First-principles data

At the PBEsol level, P substituting for S (next to 1 Cu and 3 Rh) in Rh3Cu3S8 (R-3m) (12.5% P) shows a density of states N(E) averaged over approximately EF ± 0.4 eV of 0.662 states/eV per atom.

At the PBEsol+D3(BJ) level, a 2D sheet of InSiTe3 (P-31m, trigonal) (1 monolayer) shows an EA of 4.2 eV.

At the rVV10 level, a neutral Te vacancy (next to 3 Ta) in ZrTaS2Te2 (P3m1) (24-atom cell, from the pure elements) shows a ΔEf of 1.5 eV.

At the r2SCAN level, an arsenic substitutional on phosphorus (AsP) in HfFeP (Pnma, orthorhombic) (substituted fraction x = 1/8) shows a lattice constant a of 6.238 Å, a cell parameter along the b axis of 3.733 Å, a cell length c of 6.995 Å, an average of the 9 shortest interatomic distances from the doping site of 2.563 Å and a volume change per atom of 1.177 %.

At the LDA level, a 2D sheet of ordered WS1.5Te0.5 (C2/m, monoclinic) (1 monolayer) (remark: doubtful) shows an ionization potential of 6.1 eV.

At the r2SCAN+SOC level, a KSnH(010) slab (P21/m, monoclinic) (t_film = 9.2 Å) (remark: doubtful: it includes the strain energy of another functional's geometry) shows a specific surface energy of 0.4 J m⁻².

According to optPBE-vdW, the (110) surface of RuIr2Co (P4/mmm) (5.7 Å film) has a workfunction of 5.4 eV.

According to r2SCAN, the neutral zirconium vacancy (VZr) in BaZrWN4 (P21/m, monoclinic) (periodic cell with 28 atoms) has a total magnetic moment per cell of 0.000 Bohr magnetons and a largest single-site spin moment (m_max) of 0.501 Bohr magnetons.